First-principles data

Compound; Symmetry; System; Functional; Remark; ⁶⁹Ga isotropic hyperfine coupling [MHz]; Axial hyperfine coupling constant b of ⁶⁹Ga (with A∥ = a + 2b) [MHz]
beta-Ga2O3; C2/m; Ca on Ga's site next to Ti on Ga's site, charge +1, spin 1/2, on the Ga site with 6 O at a mean 2.00 Å and the Ga site with 6 O at a mean 2.00 Å, about C1 symmetry, nucleus: Ga with 4 O at 1.80 to 1.91 Å, 1.91 Å from the atom with the most spin; DD-PBE0 on HSE06 geometries; the isotropic part lacks core polarization; -72.7; 1.97